First-principles data

Formula	Case	Method	Remark	Core-level Co 2p3/2 binding energy (from the Fermi level, calibrated to one measured line) [eV]
pristine Co(0001)	surface Co atom (bonded to 9 Co, and to I of the adsorbate; 0.1 Å above the adsorbate-free surface's top heavy atom; one of 3 alike) beside reacted EtI (split into C2H5 (on Co) and I (on Co)), surface concentration Γ = 1.19 nm⁻²	RPBE ΔSCF on r2SCAN+rVV10 geometries	its lab check passed, but had no case like this; its calibration, in a metal, may not carry over; other products may be lower; about the mean of a spin-split line	778.10